Relaxed structures from a DFT study of interstitial O near the interface of Al2O3 on Al0.25Ga0.75N(0001)

They can include metastable forms and reference structures, such as a clean host or a free molecule. Learned potentials proposed many of the starting structures, and made any amorphous part.

A periodic cell (Al71Ga56H4N75O80, charge -1, net moment 1 μB), relaxed in r2SCAN:
286
Lattice="11.4785 0 0 -0.4415 11.47 0 -0.3357 -0.4538 23.5157" pbc="T T T"
N 3.489 0.889 0.017
N 5.576 3.18 0.041
N 8.719 2.401 0.149
N 2.526 4.003 0.125
N 10.947 4.801 0.105
N 7.841 5.497 0.069
N 0.798 10.096 0.06
N 0.352 1.685 0.193
N 4.71 6.294 0.2
N 6.919 8.597 0.186
N 6.533 0.166 0.316
N 1.734 7.085 0.273
N 10.039 7.848 0.32
N 3.949 9.334 0.257
N 9.109 10.923 0.326
Al 5.171 1.461 0.727
Ga 2.178 2.18 0.722
Ga 10.471 3.012 0.743
Ga 7.345 3.721 0.688
Ga 4.32 4.468 0.765
Ga 1.215 5.258 0.801
Ga 9.569 6.005 0.806
Ga 6.535 6.766 0.781
Al 3.484 7.577 0.841
Ga 0.351 8.356 0.847
Ga 2.563 10.625 0.758
Ga 10.951 11.341 0.803
Al 8.279 0.721 0.878
Ga 8.665 9.093 0.898
Al 5.664 9.838 0.864
N 5.162 1.39 2.67
N 2.143 2.164 2.696
N 10.504 2.968 2.696
N 7.388 3.724 2.685
N 4.306 4.488 2.724
N 6.513 6.795 2.734
N 3.388 7.557 2.727
N 5.652 9.889 2.749
N 2.543 10.664 2.719
N 10.938 11.367 2.745
N 8.23 0.68 2.757
N 1.228 5.303 2.753
N 9.6 6.012 2.76
N 0.384 8.304 2.788
N 8.715 9.086 2.814
Al 6.492 0.18 3.342
Al 3.434 0.926 3.334
Ga 0.352 1.695 3.347
Ga 5.628 3.19 3.32
Ga 2.537 3.973 3.339
Ga 8.723 2.473 3.353
Ga 10.937 4.744 3.376
Ga 7.82 5.499 3.36
Ga 4.741 6.281 3.353
Al 1.673 7.043 3.372
Ga 10.06 7.803 3.383
Ga 6.942 8.574 3.409
Ga 3.859 9.358 3.35
Ga 0.799 10.111 3.396
Ga 9.152 10.887 3.392
N 6.507 0.17 5.24
N 3.396 0.883 5.247
N 0.294 1.711 5.301
N 8.767 2.469 5.31
N 5.632 3.206 5.274
N 2.528 3.967 5.287
N 10.909 4.697 5.332
N 7.794 5.536 5.312
N 4.782 6.308 5.306
N 1.654 7.03 5.267
N 10.023 7.829 5.332
N 3.827 9.374 5.299
N 0.814 10.116 5.34
N 9.158 10.827 5.341
N 6.976 8.55 5.358
Ga 8.271 0.671 5.925
Ga 5.164 1.425 5.907
Ga 2.083 2.176 5.93
Al 10.488 2.948 5.944
Ga 7.398 3.725 5.928
Ga 4.306 4.499 5.889
Ga 1.204 5.249 5.941
Ga 9.588 6.016 5.926
Al 6.513 6.794 5.921
Ga 3.416 7.568 5.928
Ga 0.336 8.315 5.944
Al 8.72 9.074 5.934
Ga 5.62 9.858 5.92
Al 2.541 10.62 5.927
Ga 11.376 -0.093 5.958
N 10.48 2.889 7.849
N 4.248 4.484 7.818
N 6.512 6.788 7.805
N 8.737 9.081 7.825
N 2.557 10.59 7.824
N -0.072 -0.07 7.911
N 8.271 0.691 7.877
N 5.15 1.441 7.854
N 2.04 2.198 7.892
N 7.418 3.687 7.879
N 1.225 5.218 7.901
N 9.596 5.999 7.864
N 3.417 7.604 7.877
N 0.336 8.299 7.891
N 5.57 9.862 7.863
Al 2.542 3.949 8.444
Ga 4.738 6.272 8.45
Ga 6.489 0.181 8.505
Ga 3.386 0.909 8.505
Al 0.314 1.673 8.53
Al 8.73 2.432 8.467
Ga 5.598 3.239 8.47
Ga 10.89 4.706 8.506
Ga 7.82 5.51 8.491
Ga 1.665 7.028 8.525
Ga 10.042 7.778 8.513
Ga 6.944 8.598 8.453
Al 3.843 9.359 8.482
Ga 0.797 10.08 8.54
Ga 9.18 10.868 8.498
N 8.759 2.438 10.344
N 2.59 3.93 10.304
N 5.567 3.283 10.4
N 7.797 5.518 10.439
N 4.744 6.254 10.36
N 6.921 8.677 10.379
N 3.843 9.398 10.374
N 9.206 10.864 10.435
N 6.45 0.193 10.46
N 3.367 0.873 10.475
N 0.285 1.659 10.476
N 10.849 4.675 10.463
N 1.675 6.997 10.502
N 10.047 7.745 10.458
N 0.842 10.031 10.505
Ga 7.383 3.695 10.942
Ga 1.232 5.152 10.915
Ga 5.123 1.517 11.024
Ga 2.073 2.213 11.019
Al 10.439 2.909 11.033
Ga 6.472 6.826 11.01
Ga 3.483 7.574 11.004
Ga 8.728 9.093 10.999
Al 5.584 9.894 10.999
Ga 8.269 0.661 11.079
Al 4.314 4.564 11.13
Ga 0.328 8.239 11.149
Al 2.55 10.587 11.116
Ga -0.072 -0.193 11.176
Ga 9.53 5.992 11.182
H 8.315 0.576 12.609
O 3.335 4.753 12.63
O 0.905 4.963 12.735
O 6.617 7.427 12.733
O 5.333 9.937 12.738
O 4.801 2.078 12.842
O 7.461 3.24 12.751
O 5.399 4.914 12.814
O 3.897 7.515 12.793
O 9.08 9 12.824
O 10.436 2.907 12.87
O 2.596 10.802 12.908
O 1.883 2.349 12.97
O 9.003 6.143 13.018
O -0.238 10.771 12.995
O 0.229 7.911 13.056
Al 0.555 3.435 13.626
Al 8.16 7.699 13.57
Al 5.846 3.385 13.651
Al 5.297 8.307 13.71
Al 8.843 2.841 13.793
Al 3.984 5.99 13.76
Al 0.819 6.386 13.792
Al 4.177 10.773 13.836
Al 3.385 2.255 13.942
Al 10.589 9.239 13.932
Al 1.615 -0.258 14.172
O 8.742 1.275 14.645
O 2.366 6.23 14.678
O 5.59 0.422 14.816
O 4.246 3.577 14.838
O -0.383 5.577 14.753
Al 9.321 5.758 14.8
O 6.948 8.588 14.785
O 5.063 6.803 14.93
O 4.225 9.347 14.875
O 3.148 0.757 14.961
O 9.516 7.657 15.015
O 0.466 0.85 15.06
O 6.782 2.909 15.126
O 9.095 3.989 15.073
O 0.773 9.716 15.135
O 9.5 10.205 15.134
Al 10.206 0.448 15.279
O 0.811 3.401 15.378
Al 7.091 1.084 15.455
O 7.521 5.86 15.542
Al 8.019 9.545 15.856
Al 6.475 7.238 16
Al 7.542 4.159 16.211
Al 4.535 0.787 16.339
Al -0.139 4.787 16.358
Al 2.33 6.359 16.437
O 7.301 11.025 16.431
Al 0.562 1.969 16.555
Al 4.386 3.904 16.578
Al 4.014 9.042 16.554
O 10.339 1.275 16.808
O 2.494 8.116 16.761
Al 0.996 9.161 16.78
O 9.719 5.734 16.897
Al 9.616 7.508 16.933
O 7.968 8.205 17.033
O 6.164 1.348 17.051
O 3.834 2.305 17.119
O 0.777 6.07 17.069
O 5.961 4.438 17.249
O 5.298 7.966 17.231
O 3.306 5.147 17.294
O 10.82 8.783 17.308
O 3.953 10.687 17.293
O -0.21 3.421 17.556
O 8.508 3.708 17.696
Al 7.175 0.303 17.947
O 1.529 1.351 17.991
Al 9.63 2.391 17.966
O 1.584 9.841 18.372
Al 9.08 5.265 18.59
O 8.497 1.123 18.67
Al 3.27 2.254 18.791
O 9.734 7.175 18.926
Al 5.068 7.595 18.945
Al 10.278 9.2 18.995
Al 1.524 -0.058 19.104
Al 5.895 4.558 19.064
O 5.908 10.714 19.093
O 2.111 3.611 19.203
Al 2.931 5.24 19.235
O 8.689 10.038 19.227
Al 4.088 10.595 19.204
O -0.625 10.928 19.183
Al 0.287 3.38 19.336
O 4.658 5.933 19.327
O 3.755 8.756 19.276
O 1.724 6.592 19.423
O 3.405 0.551 19.474
O 10.577 2.068 19.496
O 4.792 3.2 19.533
O 10.645 4.857 19.522
Al 1.963 8.394 19.534
Al 9.857 0.396 19.571
O 7.531 5.137 19.593
Al -0.15 6.592 19.688
Al 7.112 9.601 19.715
O 6.5 8.009 19.809
O 0.146 8.457 19.964
O 1.582 -0.32 21.024
O 6.71 1.996 21.22
O 0.552 3.533 21.22
O 3.048 5.036 21.18
O 3.994 10.553 21.197
O 9.296 0.534 21.298
O 3.406 2.213 21.44
Al 5.221 2.857 21.413
O 5.793 4.68 21.428
O 2.06 8.621 21.358
Al 3.185 0.39 21.549
O 8.932 3.77 21.473
Al 7.587 5.05 21.524
O 10.838 6.304 21.464
O 7.227 9.68 21.493
O 8.019 6.845 21.612
O 4.823 7.568 21.603
O 10.018 9.204 21.615
Al 0.478 9.532 21.623
Al 10.595 4.478 21.696
Al 8.33 2.041 21.767
Al 2.24 3.561 21.759
Al 4.467 5.819 21.845
Al 6.624 7.995 21.754
Al 3.682 8.942 21.906
Al 9.633 7.464 22.004
Al 8.74 10.397 22.021
H 0.012 1.208 22.687
H 6.222 -0.308 22.805
H 1.359 6.651 22.768

A periodic cell (Al71Ga56H4N75O80, charge +1, net moment 1 μB), relaxed in r2SCAN:
286
Lattice="11.4785 0 0 -0.4415 11.47 0 -0.3357 -0.4538 23.5157" pbc="T T T"
N 3.485 0.884 0.022
N 5.57 3.178 0.041
N 2.523 4.002 0.133
N 10.941 4.797 0.12
N 7.834 5.495 0.068
N 0.796 10.09 0.067
N 0.349 1.683 0.199
N 8.715 2.4 0.156
N 4.705 6.291 0.206
N 6.912 8.593 0.188
N 6.529 0.164 0.319
N 1.728 7.082 0.281
N 10.031 7.844 0.333
N 3.94 9.327 0.26
N 9.107 10.921 0.336
Al 5.168 1.457 0.729
Ga 2.174 2.178 0.725
Ga 7.342 3.72 0.69
Ga 10.468 3.006 0.751
Ga 4.316 4.465 0.771
Ga 1.212 5.256 0.809
Ga 9.561 6 0.813
Ga 6.532 6.764 0.784
Al 3.479 7.572 0.849
Ga 2.558 10.623 0.765
Ga 10.95 11.34 0.808
Al 8.275 0.72 0.883
Ga 0.347 8.352 0.854
Ga 8.657 9.093 0.904
Al 5.658 9.837 0.863
N 5.163 1.392 2.674
N 2.144 2.167 2.701
N 10.507 2.969 2.705
N 7.389 3.727 2.691
N 4.308 4.491 2.731
N 6.514 6.798 2.741
N 3.389 7.558 2.737
N 2.543 10.668 2.725
N 8.231 0.683 2.762
N 1.23 5.304 2.761
N 9.601 6.013 2.769
N 0.385 8.306 2.795
N 8.714 9.091 2.822
N 5.652 9.892 2.751
N 10.94 11.371 2.752
Al 6.494 0.184 3.339
Al 3.435 0.932 3.334
Ga 8.727 2.474 3.349
Ga 5.63 3.191 3.316
Ga 2.538 3.974 3.337
Ga 3.86 9.365 3.345
Ga 0.357 1.697 3.35
Ga 10.941 4.745 3.376
Ga 7.822 5.502 3.359
Ga 4.744 6.283 3.353
Al 1.673 7.044 3.372
Ga 10.06 7.807 3.379
Ga 6.942 8.579 3.407
Ga 0.799 10.115 3.394
Ga 9.155 10.892 3.39
N 6.514 0.178 5.242
N 3.399 0.896 5.254
N 0.306 1.72 5.311
N 8.778 2.473 5.312
N 5.639 3.21 5.277
N 2.535 3.974 5.293
N 10.923 4.703 5.339
N 7.804 5.543 5.32
N 4.789 6.314 5.318
N 1.657 7.035 5.272
N 10.028 7.839 5.334
N 3.833 9.388 5.3
N 0.819 10.126 5.344
N 9.165 10.838 5.346
N 6.981 8.56 5.365
Ga 8.279 0.679 5.92
Ga 5.168 1.427 5.897
Ga 2.091 2.189 5.936
Al 10.499 2.955 5.939
Ga 7.409 3.726 5.904
Ga 4.311 4.499 5.875
Ga 1.218 5.254 5.94
Ga 9.605 6.024 5.907
Al 6.524 6.806 5.91
Ga 3.419 7.584 5.904
Ga 0.342 8.327 5.928
Al 8.729 9.087 5.923
Ga 5.625 9.87 5.908
Al 2.544 10.633 5.92
Ga 11.383 -0.082 5.954
N 4.263 4.485 7.821
N 6.53 6.807 7.816
N 8.749 9.099 7.827
N 2.563 10.608 7.825
N -0.062 -0.051 7.918
N 8.281 0.703 7.885
N 5.156 1.443 7.853
N 2.053 2.226 7.919
N 10.495 2.902 7.854
N 7.436 3.688 7.864
N 1.253 5.227 7.922
N 9.625 6.011 7.856
N 3.422 7.629 7.862
N 0.345 8.316 7.883
N 5.58 9.879 7.866
Ga 5.624 3.232 8.429
Ga 7.855 5.501 8.427
Ga 4.728 6.289 8.371
Ga 6.96 8.638 8.419
Ga 6.498 0.197 8.501
Ga 3.391 0.924 8.504
Al 0.329 1.689 8.532
Al 8.75 2.442 8.458
Al 2.566 3.964 8.469
Ga 10.915 4.712 8.487
Ga 1.673 7.053 8.499
Ga 10.058 7.795 8.489
Al 3.851 9.382 8.465
Ga 0.804 10.096 8.525
Ga 9.193 10.888 8.493
N 8.779 2.463 10.348
N 4.739 6.27 10.303
N 5.601 3.272 10.371
N 2.646 3.978 10.383
N 7.828 5.52 10.396
N 10.064 7.761 10.443
N 6.931 8.704 10.392
N 3.854 9.419 10.369
N 9.212 10.882 10.444
N 6.458 0.208 10.471
N 3.364 0.893 10.48
N 0.301 1.686 10.488
N 10.885 4.69 10.465
N 1.695 7.032 10.486
N 0.845 10.046 10.496
Ga 6.497 6.844 10.724
Ga 7.402 3.698 10.911
Ga 1.238 5.2 10.89
Ga 5.118 1.518 11.027
Al 10.46 2.93 11.046
Al 4.369 4.553 10.972
Ga 3.493 7.607 10.966
Ga 8.763 9.109 10.996
Al 5.577 9.924 11.003
Ga 8.28 0.683 11.069
Ga 2.08 2.23 11.063
Ga 9.566 6.002 11.117
Ga 0.343 8.26 11.137
Al 2.545 10.604 11.103
Ga -0.058 -0.169 11.162
H 8.315 0.675 12.604
O 6.637 7.345 12.586
O 7.338 3.353 12.746
O 4.71 4.759 12.732
O 1.161 5.009 12.725
O 3.931 7.491 12.77
O 9.113 8.981 12.826
O 5.322 9.914 12.756
O 4.734 2.022 12.857
O 10.409 2.987 12.875
O 2.583 10.783 12.896
O 1.869 2.436 12.988
O 9.127 6.132 12.995
O -0.226 10.777 12.977
O 0.235 7.896 13.058
O 6.97 6.243 13.43
Al 5.695 3.39 13.624
Al 8.765 2.854 13.747
Al 0.514 3.58 13.68
Al 8.307 7.677 13.651
Al 3.986 6.029 13.789
Al 0.827 6.383 13.796
Al 5.238 8.378 13.776
Al 10.647 9.278 13.921
Al 4.133 10.807 13.858
Al 3.316 2.199 13.988
Al 1.163 11.191 14.178
O 8.704 1.289 14.626
O -0.358 5.334 14.612
O 2.42 6.205 14.644
O 6.982 8.558 14.711
O 5.573 0.412 14.838
O 4.141 3.572 14.843
Al 9.349 5.673 14.923
O 5.137 6.813 14.878
O 4.209 9.363 14.907
O 3.14 0.681 14.961
O 9.563 7.556 15.025
O 0.462 0.818 15.066
O 6.671 2.916 15.092
O 8.985 3.951 15.061
O 0.745 9.673 15.107
O 9.493 10.201 15.102
Al 10.186 0.462 15.261
Al 7.065 1.102 15.45
O 0.9 3.362 15.41
O 7.532 5.828 15.764
Al 8.011 9.574 15.835
Al 6.536 7.256 16.053
Al 7.46 4.097 16.251
Al 4.547 0.776 16.378
Al -0.058 4.748 16.358
Al 2.374 6.382 16.42
O 7.279 11.029 16.414
Al 0.574 1.937 16.569
Al 4.333 3.866 16.599
Al 4.016 9.069 16.609
O 2.512 8.13 16.723
O 10.328 1.29 16.783
O 9.799 5.683 16.834
Al 0.975 9.124 16.767
O 0.757 6.186 16.856
Al 9.629 7.472 16.961
O 7.977 8.217 16.979
O 6.176 1.362 17.057
O 3.807 2.266 17.129
O 5.296 7.948 17.216
O 5.902 4.365 17.275
O 3.266 5.134 17.281
O 10.79 8.791 17.294
O 3.963 10.698 17.326
O -0.18 3.413 17.559
O 8.505 3.691 17.687
Al 7.176 0.299 17.952
O 1.527 1.324 17.998
Al 9.63 2.381 17.966
O 1.556 9.812 18.354
Al 9.072 5.234 18.57
O 8.503 1.111 18.662
Al 3.262 2.235 18.821
O 9.705 7.114 18.86
Al 5.059 7.582 18.953
Al 10.282 9.236 18.978
Al 1.527 -0.079 19.109
Al 5.873 4.534 19.09
O 5.91 10.713 19.1
O 2.104 3.601 19.204
O 3.737 8.743 19.241
O 8.683 10.027 19.214
Al 4.095 10.586 19.249
O -0.63 10.939 19.183
Al 2.913 5.23 19.256
O 4.635 5.92 19.307
Al 0.282 3.374 19.353
O 1.675 6.569 19.354
O 3.395 0.529 19.488
O 10.572 2.066 19.493
O 4.771 3.175 19.548
O 10.642 4.848 19.495
Al 1.937 8.374 19.522
Al 9.852 0.4 19.585
O 7.521 5.119 19.579
Al -0.193 6.58 19.701
Al 7.112 9.6 19.728
O 6.494 8.009 19.799
O 0.108 8.432 19.947
O 1.576 -0.347 21.025
O 6.702 1.988 21.222
O 0.542 3.537 21.226
O 3.028 5.044 21.18
O 3.98 10.528 21.2
O 9.288 0.528 21.303
O 2.041 8.589 21.341
O 3.385 2.203 21.444
Al 5.211 2.841 21.431
O 5.78 4.675 21.41
O 8.926 3.765 21.473
Al 7.581 5.045 21.517
O 10.805 6.291 21.461
O 7.228 9.672 21.498
Al 3.17 0.377 21.562
O 8.008 6.842 21.606
O 4.811 7.559 21.59
O 10.014 9.197 21.623
Al 0.465 9.518 21.637
Al 10.582 4.466 21.724
Al 8.321 2.037 21.776
Al 2.23 3.559 21.771
Al 6.615 7.99 21.759
Al 4.457 5.812 21.855
Al 3.659 8.919 21.915
Al 9.616 7.461 22.022
Al 8.738 10.393 22.034
H 0.008 1.206 22.692
H 6.222 -0.308 22.808
H 1.358 6.648 22.775

A periodic cell (Al71Ga56H4N75O80), relaxed in r2SCAN:
286
Lattice="11.4785 0 0 -0.4415 11.47 0 -0.3357 -0.4538 23.5157" pbc="T T T"
N 3.482 0.892 0.022
N 5.568 3.183 0.043
N 2.52 4.005 0.131
N 10.939 4.801 0.116
N 7.833 5.498 0.071
N 0.793 10.096 0.066
N 0.345 1.688 0.199
N 8.711 2.403 0.154
N 4.702 6.294 0.211
N 6.911 8.596 0.193
N 6.525 0.168 0.32
N 1.725 7.086 0.281
N 10.031 7.849 0.33
N 3.939 9.332 0.261
N 9.104 10.926 0.336
Al 5.164 1.463 0.731
Ga 2.17 2.183 0.726
Ga 10.462 3.012 0.749
Ga 7.337 3.723 0.691
Ga 4.312 4.468 0.773
Ga 1.208 5.259 0.808
Ga 9.559 6.006 0.812
Ga 6.529 6.767 0.787
Al 3.475 7.577 0.848
Ga 2.556 10.627 0.762
Ga 10.946 11.344 0.809
Al 8.271 0.723 0.883
Ga 0.344 8.358 0.854
Ga 8.656 9.096 0.904
Al 5.655 9.84 0.866
N 5.153 1.397 2.675
N 2.133 2.171 2.702
N 10.494 2.973 2.703
N 7.378 3.73 2.691
N 4.296 4.493 2.732
N 6.503 6.801 2.741
N 3.379 7.562 2.735
N 2.534 10.671 2.723
N 8.221 0.686 2.762
N 1.219 5.308 2.761
N 9.591 6.018 2.766
N 0.374 8.311 2.795
N 8.706 9.093 2.82
N 5.643 9.896 2.752
N 10.93 11.374 2.751
Al 6.483 0.187 3.343
Al 3.425 0.934 3.334
Ga 0.342 1.701 3.35
Ga 5.619 3.197 3.324
Ga 2.527 3.979 3.343
Ga 3.85 9.367 3.349
Ga 8.714 2.479 3.355
Ga 10.927 4.749 3.378
Ga 7.811 5.505 3.361
Ga 4.732 6.287 3.356
Al 1.663 7.05 3.374
Ga 10.05 7.81 3.385
Ga 6.933 8.582 3.409
Ga 0.789 10.119 3.397
Ga 9.143 10.894 3.393
N 6.498 0.181 5.243
N 3.385 0.895 5.25
N 0.283 1.723 5.307
N 8.758 2.479 5.315
N 5.621 3.217 5.284
N 2.518 3.979 5.298
N 10.896 4.707 5.337
N 7.785 5.546 5.315
N 4.771 6.317 5.315
N 1.641 7.042 5.27
N 10.011 7.84 5.337
N 3.817 9.389 5.3
N 0.803 10.129 5.344
N 9.147 10.839 5.346
N 6.966 8.563 5.359
Ga 8.262 0.682 5.926
Ga 5.152 1.432 5.902
Ga 2.07 2.184 5.927
Al 10.478 2.959 5.946
Ga 7.392 3.736 5.922
Ga 4.295 4.51 5.89
Ga 1.189 5.263 5.934
Ga 9.578 6.028 5.923
Al 6.507 6.808 5.913
Ga 3.404 7.585 5.915
Ga 0.323 8.33 5.938
Al 8.71 9.087 5.933
Ga 5.61 9.87 5.915
Al 2.529 10.633 5.924
Ga 11.364 -0.081 5.958
N 4.236 4.499 7.839
N 6.509 6.809 7.802
N 8.726 9.098 7.828
N 2.543 10.608 7.825
N -0.086 -0.053 7.916
N 8.262 0.708 7.884
N 5.136 1.45 7.854
N 2.023 2.212 7.897
N 10.469 2.904 7.859
N 7.412 3.701 7.879
N 1.207 5.237 7.903
N 9.582 6.014 7.867
N 3.405 7.628 7.869
N 0.321 8.317 7.888
N 5.561 9.877 7.863
Ga 5.603 3.238 8.44
Al 2.51 3.962 8.42
Ga 4.734 6.312 8.411
Ga 6.936 8.621 8.449
Ga 6.48 0.194 8.5
Ga 3.37 0.925 8.503
Al 0.3 1.685 8.535
Al 8.721 2.447 8.472
Ga 10.871 4.722 8.501
Ga 7.808 5.524 8.485
Ga 1.653 7.054 8.504
Ga 10.029 7.795 8.508
Al 3.833 9.382 8.473
Ga 0.782 10.097 8.535
Ga 9.169 10.883 8.501
N 2.546 3.958 10.303
N 4.736 6.283 10.338
N 8.745 2.464 10.357
N 5.556 3.291 10.391
N 7.774 5.533 10.44
N 6.908 8.7 10.383
N 3.834 9.42 10.369
N 9.192 10.88 10.445
N 6.439 0.214 10.457
N 3.347 0.896 10.478
N 0.271 1.675 10.488
N 10.832 4.697 10.474
N 1.669 7.028 10.484
N 10.033 7.759 10.456
N 0.827 10.048 10.502
Al 4.249 4.556 10.844
Ga 1.185 5.201 10.88
Ga 5.106 1.518 11.023
Ga 2.049 2.222 11.044
Al 10.431 2.928 11.046
Ga 7.371 3.712 10.952
Ga 6.469 6.864 10.989
Ga 3.47 7.608 10.986
Ga 8.719 9.109 11.007
Al 5.571 9.921 11.002
Ga 8.257 0.679 11.078
Ga 0.313 8.259 11.139
Al 2.532 10.602 11.109
Ga -0.087 -0.186 11.187
Ga 9.507 6.012 11.179
H 8.297 0.623 12.61
O 3.846 4.71 12.62
O 1.111 4.995 12.714
O 6.594 7.409 12.738
O 5.317 9.969 12.743
O 7.411 3.27 12.775
O 3.892 7.542 12.783
O 9.068 8.978 12.829
O 4.786 2.028 12.852
O 10.437 2.962 12.878
O 2.573 10.791 12.896
O 1.891 2.42 12.98
O 5.318 4.905 12.962
O 8.983 6.122 13.015
O 0.222 7.89 13.042
O -0.257 10.747 13.001
Al 8.152 7.673 13.57
Al 5.822 3.27 13.718
Al 0.543 3.544 13.658
Al 5.319 8.364 13.715
Al 8.829 2.83 13.79
Al 3.96 6.12 13.829
Al 0.82 6.386 13.779
Al 10.576 9.201 13.947
Al 4.146 10.812 13.86
Al 3.357 2.191 13.965
Al 1.16 11.152 14.173
O 8.753 1.257 14.639
O -0.368 5.406 14.631
O 2.376 6.217 14.671
O 5.612 0.425 14.839
Al 9.33 5.723 14.797
O 6.97 8.594 14.779
O 3.178 0.675 14.95
O 4.235 3.496 14.856
O 4.23 9.368 14.88
O 5.064 6.862 14.959
O 9.584 7.615 14.997
O 0.495 0.808 15.082
O 9.068 3.967 15.074
O 0.766 9.654 15.121
O 9.504 10.19 15.142
O 6.79 2.874 15.16
Al 10.224 0.435 15.277
O 0.864 3.372 15.397
Al 7.117 1.059 15.49
O 7.51 5.855 15.526
Al 8.029 9.547 15.87
Al 6.506 7.254 16.023
Al 7.538 4.152 16.219
Al -0.124 4.756 16.338
Al 4.562 0.767 16.371
Al 2.343 6.362 16.444
O 7.312 11.016 16.461
Al 0.579 1.948 16.567
Al 4.373 3.869 16.595
Al 4.035 9.044 16.564
O 10.344 1.281 16.797
O 9.735 5.704 16.84
O 2.52 8.111 16.754
Al 1 9.131 16.779
O 0.739 6.133 16.936
Al 9.653 7.482 16.924
O 7.993 8.172 17.003
O 6.177 1.335 17.082
O 3.829 2.271 17.132
O 5.95 4.425 17.244
O 5.323 7.98 17.247
O 3.282 5.122 17.282
O 10.817 8.786 17.306
O 3.966 10.675 17.316
O -0.193 3.419 17.557
O 8.513 3.706 17.696
Al 7.184 0.294 17.982
O 1.534 1.337 18.004
Al 9.638 2.389 17.967
O 1.578 9.821 18.37
Al 9.084 5.26 18.58
O 8.51 1.124 18.678
Al 3.265 2.238 18.809
O 9.733 7.135 18.884
Al 5.068 7.593 18.958
Al 10.281 9.211 18.985
Al 1.529 -0.074 19.111
Al 5.892 4.553 19.065
O 5.911 10.707 19.12
O 2.11 3.604 19.209
O 8.686 10.027 19.22
Al 4.093 10.582 19.229
O -0.625 10.927 19.185
Al 0.289 3.38 19.345
Al 2.931 5.228 19.25
O 4.649 5.927 19.308
O 3.747 8.743 19.286
O 1.7 6.574 19.377
O 3.405 0.535 19.487
O 10.586 2.066 19.496
O 4.784 3.198 19.532
O 10.648 4.852 19.51
Al 1.952 8.379 19.534
Al 9.864 0.4 19.584
O 7.529 5.134 19.585
Al -0.169 6.584 19.7
Al 7.117 9.593 19.733
O 6.501 8.003 19.82
O 0.128 8.44 19.96
O 1.58 -0.336 21.028
O 6.704 1.994 21.22
O 0.548 3.538 21.227
O 3.041 5.041 21.181
O 3.985 10.54 21.209
O 9.295 0.532 21.304
O 3.398 2.211 21.439
Al 5.216 2.855 21.418
O 5.786 4.681 21.423
O 2.046 8.597 21.357
O 8.927 3.768 21.474
Al 7.583 5.049 21.521
O 10.821 6.297 21.466
O 7.232 9.673 21.505
Al 3.179 0.384 21.557
O 8.015 6.843 21.616
O 4.817 7.56 21.605
O 10.017 9.201 21.623
Al 0.47 9.523 21.633
Al 10.587 4.472 21.713
Al 8.322 2.04 21.772
Al 2.235 3.562 21.766
Al 6.619 7.991 21.765
Al 4.462 5.815 21.86
Al 3.668 8.928 21.911
Al 9.625 7.463 22.018
Al 8.741 10.397 22.034
H 0.004 1.21 22.693
H 6.214 -0.305 22.809
H 1.352 6.654 22.776
